DFT results

Ti3Ni in P63/mmc
functional: MEAM (force field)
remark: doubtful: the cell and its end members may not have kept one structure
enthalpy of mixing ΔH_mix with respect to pure P63/mmc titanium and P63/mmc nickel: -231.2 meV atom⁻¹